Simulation summary

optB88-vdW predicts that Zn substituting for Al (site 4 of 4) in Al4P3Sb in R3m (1 in 16) has a density of states within about 0.4 eV of the Fermi level of 0.071 states/eV per atom.
r2SCAN predicts that Zr₃Ag₃In₂ in Pmm2 has a density of states within about 0.4 eV of the Fermi level of 0.791 states/eV per atom.
PBEsol predicts that a neutral Ti vacancy in AlB2-type TiB2 in P6/mmm (24-atom cell) has a density of states within about 0.4 eV of the Fermi level of 0.190 states/eV per atom.
PBEsol gives Al substituting for Si (site 2 of 4) in SiSn in P3m1 (25% Al) a density of states within about 0.4 eV of the Fermi level of 0.217 states/eV per atom.
r2SCAN gives an oxygen substitutional on nitrogen (ON) (site 5 of 8) in ordered W₀.₃₇₅Mo₀.₆₂₅N in P3m1 (4.17% O doping) a density of states within about 0.4 eV of the Fermi level of 0.389 states/eV per atom.
PBE+D3(BJ) gives a neutral S vacancy (next to 3 Mo) in TaMoS2Se2 in P3m1 (24-atom cell) a density of states within about 0.4 eV of the Fermi level of 0.453 states/eV per atom.
r2SCAN gives a neutral Si vacancy (next to 4 C) in Si5C3 in P1 (32-atom cell) a density of states within about 0.4 eV of the Fermi level of 0.089 states/eV per atom.
PBEsol predicts that a neutral vacant cadmium site (VCd) in Li₂CdSnGe₂ in R3m (24-site supercell) has a density of states within about 0.4 eV of the Fermi level of 0.235 states/eV per atom.
r2SCAN predicts that ordered Na₀.₅Li₀.₅Sn₂As₂ in P2/m has a density of states within about 0.4 eV of the Fermi level of 0.231 states/eV per atom, a highest zone-centre vibration of the computed cell of 217.4 cm⁻¹ and an energy of mixing from NaSn2As2 and LiSn2As2 in the R-3m structure of 4.344 meV/atom.
r2SCAN gives a neutral vacant tin site (VSn) (next to 1 Ge and 3 Si) in ordered Sn₀.₅Ge₀.₂₅Si₀.₂₅ in P3m1 (32-site supercell) a density of states within about 0.4 eV of the Fermi level of 0.236 states/eV per atom.
PBEsol gives an oxygen substitutional on carbon (OC) (next to 3 Nb and 3 Zr) in Nb₂ZrC₃ in P3̄m1 (8.33% O doping) a density of states within about 0.4 eV of the Fermi level of 0.288 states/eV per atom.
r2SCAN gives TaSi₄C₅ in P3m1 a density of states within about 0.4 eV of the Fermi level of 0.188 states/eV per atom.
PBEsol predicts that a chlorine substitutional on selenium (ClSe) in cubic CoSe₂ in Pa3̄ (12.5% Cl doping) has a density of states within about 0.4 eV of the Fermi level of 0.702 states/eV per atom, a spin polarisation near the Fermi level of 0.39 %, a net spin moment of the cell of 2.094 μB and a largest spin moment on one atom of 0.521 μB.
LDA gives a neutral vacant iron site (VFe) in CuAl2-type Zr₂Fe (24-site supercell) a density of states within about 0.4 eV of the Fermi level of 1.181 states/eV per atom.
r2SCAN gives A15 Mo₃Si in Pm3̄n a density of states within about 0.4 eV of the Fermi level of 0.442 states/eV per atom.
PBEsol predicts that lead at a substitutional site (PbSi) in β-tin Si in I4₁/amd (1 in every 32 substituted) has a density of states within about 0.4 eV of the Fermi level of 0.354 states/eV per atom.
r2SCAN gives RhCoAl2 in P4/mmm a density of states within about 0.4 eV of the Fermi level of 0.259 states/eV per atom, a spin polarisation near the Fermi level of 40.44 % and a largest spin moment on one atom of 0.588 μB.
r2SCAN+D3(BJ) predicts that a neutral vacant selenium site (VSe) (site 3 of 4) in NbMo₃Se₈ in Pmm2 (24-site supercell) has a density of states within about 0.4 eV of the Fermi level of 0.351 states/eV per atom.
PBE gives a neutral C vacancy in TiHfCN in R3m (64-atom cell) (remark: doubtful) a density of states within about 0.4 eV of the Fermi level of 0.266 states/eV per atom.
r2SCAN gives a zirconium substitutional on titanium (ZrTi) in TiSi in Cmmm (1 in every 16 substituted) a density of states within about 0.4 eV of the Fermi level of 0.557 states/eV per atom.
r2SCAN gives WMoSi4 in Imma a density of states within about 0.4 eV of the Fermi level of 0.094 states/eV per atom.
revPBE predicts that a neutral Si vacancy in Zr3W2Si3 in P63/mcm (32-atom cell) has a density of states within about 0.4 eV of the Fermi level of 0.533 states/eV per atom.
PBEsol gives Ni₆In₂BiSb in Pmm2 a density of states within about 0.4 eV of the Fermi level of 0.594 states/eV per atom, a shear modulus (Hill average) of 50.40 GPa, a Young's modulus (Hill average) of 134.4 GPa and a Poisson's ratio (Hill average) of 0.334.
PBE gives Nb substituting for W (site 2 of 2) in TaW2MoP4 in Pmm2 (12.5% Nb) a density of states within about 0.4 eV of the Fermi level of 0.422 states/eV per atom.